Calculated properties

ordered CdS0.5Se0.25Te0.25 (P3m1), [0001]–[1-100] shear strain: +2.4%; PBEsol; mean distance to the nearest neighbour 2.576 Å; shortest distance from Se to its first shell of neighbours 2.627 Å; longest distance from Se to its first shell of neighbours 2.645 Å
Fe3PtB2 (Fmm2), on the lattice of Fe3NiB2; PBEsol; mean distance to the nearest neighbour 2.106 Å; mean distance from the Pt site to its 15 nearest neighbours 2.462 Å
SiO2 (Pna21), +1.6% uniaxial strain along [001], other dimensions held; PBEsol; mean distance to the nearest neighbour 1.618 Å; shortest distance from O to its first shell of neighbours 1.618 Å; longest distance from O to its first shell of neighbours 1.620 Å
MgInAlO4 (R3m), under uniaxial strain of +2% in the [1-100] direction, other dimensions fixed; PBEsol; mean distance to the nearest neighbour 1.952 Å; shortest distance from O to its first shell of neighbours 1.860 Å; longest distance from O to its first shell of neighbours 2.203 Å
ordered Sn0.1Si0.9 (R3m), [11-20]–[0001] shear strain: +1.5%; PBE; mean distance to the nearest neighbour 2.382 Å; shortest distance from Si to its first shell of neighbours 2.349 Å; longest distance from Si to its first shell of neighbours 2.612 Å
CdSiS3, two-dimensional structure; rev-vdW-DF2; mean distance to the nearest neighbour 2.431 Å; height between the outermost atoms 6.273 Å; lattice constant a 3.490 Å; mean distance from the Cd site to its 3 nearest neighbours 2.491 Å
PdFe (P4/mmm), cell parameters taken from NiFe; PBEsol; mean distance to the nearest neighbour 2.467 Å; mean distance from the Pd site to its 12 nearest neighbours 2.478 Å
VAsCl, two-dimensional structure; PBE; mean distance to the nearest neighbour 2.451 Å; height between the outermost atoms 3.443 Å; lattice constant a 3.107 Å; mean distance from the Cl site to its 3 nearest neighbours 2.374 Å
3R-CuRhO2, under uniaxial strain of +1.6% in the [1-100] direction, other dimensions fixed; r²SCAN; mean distance to the nearest neighbour 1.894 Å; shortest distance from Cu to its first shell of neighbours 1.839 Å; longest distance from Cu to its first shell of neighbours 1.839 Å
CuWMoAl (F-43m), cell parameters taken from TiWMoAl; PBE; mean distance to the nearest neighbour 2.735 Å; mean distance from the Cu site to its 8 nearest neighbours 2.735 Å
PbZrO3 (Amm2), +3% biaxial strain in the (100) plane, other dimensions held; PBEsol; mean distance to the nearest neighbour 2.097 Å; shortest distance from Pb to its first shell of neighbours 2.326 Å; longest distance from Pb to its first shell of neighbours 2.646 Å
LaScB4C4 (P4/m), cell parameters taken from LaYB4C4; PBEsol; mean distance to the nearest neighbour 1.767 Å; mean distance from the Sc site to its 16 nearest neighbours 2.745 Å